Simulation summary

With DFT-PBEsol, we obtain for Sr3Au2Fe2O5Se2 (space group I4/mmm) a theoretical band gap of 0.0 eV.
With hybrid DFT (HSE06), we obtain for γ-magnesium hydride (space group Pbcn) (uniaxial ε_[010] = +1.6%, ε_⊥ = 0) a theoretical band gap of 4.8 eV.
Calculations on Y2VAsO8 (space group I-4) with hybrid DFT (HSE06) yield a theoretical band gap of 4.6 eV.
Calculations on K5CuO2Te (space group P4/mmm) with hybrid DFT (HSE06) yield a theoretical band gap of 2.5 eV.